Calculated properties

According to transition-state theory on optB88-vdW//r2SCAN+rVV10, H2 adsorbed on a full inhibitor layer of benzaldehyde (bound by benzaldehyde → C7H5O* + ½ H2; 2.0 per nm²) on clean Mo(110) (1.54 nm² cell, gas at 10 Pa) (remark: r2SCAN+rVV10 missed its lab check on layers' densities and losses) has a log10 of the equilibrium fractional coverage by the intact molecule, ignoring reactions (250 °C) of -8.8.

At the DD-PBE0 on r2SCAN geometries level, an extra Cu atom in ordinary-density amorphous SiO$_2$ built by bond switching (charge +1, mean over cells) (remark: not checked against measurements; the glass is a bond-switching model) shows a barrier to migrate 10 Å from its lowest site of 0.74 eV.

At the HSE06 level, ordinary oxygen site in the vicinity of the interface of amorphous Al$_2$O$_3$ on amorphous InGaZn$_4$O$_7$ (1.9 Å into the amorphous Al2O3 from interface 1, total charge +1, reaction: O-H → H on another O, sought towards the channel's middle) (remark: one path at one site in one model; the products have a lower arrangement; not checked against measurements) shows a reverse barrier of 0.68 eV and a reaction energy (final less initial state) of 0.92 eV.

At the HSE06 ΔSCF on r2SCAN+rVV10 geometries level, a C atom (bonded to 2 H and 2 C; one of 2 alike) of intact adsorbed BuNH2 on hydroxylated ($\bar{1}$11) surface of monoclinic HfO$_2$ with 2.3 terminal and 2.3 bridging OH groups per nm² (coverage 0.76 per nm²) (remark: not checked against measurements) shows a core-level C 1s binding-energy shift (relative to C bonded to 2 H and 2 C in gaseous BuNH2, 1.52 and 1.52 Å from its heavy neighbours) of -0.36 eV.